Calculations on GeSnS3Te (P3m1) (-1% biaxial strain in the (0001) plane) with rVV10 yield a near-Fermi-level density of states (DOS, window half-width ≈ 0.2 eV) of 0.542 states/eV per atom, an E_strain of 0.906 meV/atom and a mean in-plane stress σ_∥ (positive = tensile) of -0.499 GPa.